- BaSn2O2(OH)2 [P21/m]: r2SCAN+rVV10 electron affinity of the monolayer 2.49 eV, monolayer thickness excluding van der Waals radii 5.82 Å, interlayer spacing in the crystal 7.13 Å, shortest interlayer contact distance d_min 2.87 Å
- Hf3O3N2 [Cmcm], Cl on O's site, site 8f at 0 0.04 0.12: DFT-HSE06 (+/0) level relative to the valence band maximum 3.74 eV, (+/0) level's depth below the conduction band minimum 0.84 eV, (0/-) level relative to the valence band maximum 3.90 eV, (0/-) level's depth below the conduction band minimum 0.67 eV
- Ca2Zn2Bi3 [C2/m], (10-1) surface, ending in Zn over CaBi2: r2SCAN+rVV10 displacement of surface zinc atoms away from the middle of the slab -0.85 Å
- BaAgSeF [#129], (101) slab, top layer Se, then AgF, from the bulk band edges: DFT-r2SCAN electron affinity 3.2 eV
- rhombohedral YOF [R-3m], neutral O vacancy, O-rich: DFT-r2SCAN energy of formation with atoms fixed at their unrelaxed positions 7.25 eV, change in net magnetic moment 0.0 μ_B
- rutile tin(IV) oxide [#136], point defect O(i): DFT-HSE06 (2+/+) level relative to the valence band maximum 0.38 eV, (2+/+) level's depth below the conduction band minimum 2.46 eV, (+/0) level relative to the valence band maximum 0.74 eV, (+/0) level's depth below the conduction band minimum 2.10 eV
- V3S4 [P63/m], (11-20) surface, ending in half a plane of S over V: DFT-r2SCAN μ_loc (topmost V atoms) 1.65 μ_B
- C2H5CuINS [#159], (11-20) slab, top layer Cu, then Cu and I, from the bulk band edges: r2SCAN+rVV10 ionization potential 5.4 eV
- platinum disulphide (PtS2) [#166], point defect F(S): r2SCAN+rVV10 with HSE06 band edges 0–0 transition energy for hole capture starting from charge state 0 1.00 eV, Franck–Condon relaxation energy on hole trapping by the 0 charge state 0.12 eV, avg. phonon energy (h⁺ capture at q = 0) 34 meV, Huang–Rhys factor S (lower bound, hole capture, q = 0) 3.6, classical NMP hole-capture barrier (initial charge state 0) 1.55 eV, luminescence band maximum for radiative capture of a hole by the defect with charge 0 0.88 eV
- Ca3Fe2O7 [#36], point defect v(Fe) (q = 0), in the iron-rich limit: r2SCAN+U formation energy 6.4 eV
- Ba3AlO4F [#62], (100) slab, top layer O, then Ba: DFT-r2SCAN surface energy 1.0 J/m^2
- Hg2(AsO4)F [#15], point defect Li(Hg), Wyckoff position 8f (0.15, 0.39, 0.84), chemical potentials set by the host's decomposition products: r2SCAN with HSE06 band edges (remark: further charges may be stable) formation energy E_f of the defect with charge 0 for a Fermi level at the top of the valence band 1.82 eV, formation energy E_f of the defect with charge -1 for a Fermi level at the top of the valence band 2.55 eV
- Ti5Al2C3 [#166], isolated Cu impurity: DFT-r2SCAN (remark: it replaces Al; with a chemical potential of -0.78 eV for the replaced atom) solution enthalpy referenced to the pure solute element 0.73 eV
- K2PtCl4 [P4/mmm], K migration by the interstitial mechanism, charge: 1, path: the easiest: HSE06 on a learned potential's paths migration barrier Em 0.43 eV
- NdCuW2O8 [P-1], (-111) surface, ending in O over O and O, from the bulk band edges: DFT-r2SCAN (remark: 4f levels left out) ionization potential 5.3 eV
- SmZn [#221], (111) slab, top layer half a layer of Zn, then Sm: DFT-r2SCAN displacement of surface zinc atoms away from the middle of the slab -0.38 Å